{"formula": "ruthenium germanide Ru3Ge", "sg": "#225", "xc": "HSE", "remark": "doubtful: it includes the strain energy of another functional's geometry", "formation energy from the elements [eV atom⁻¹]": -0.03}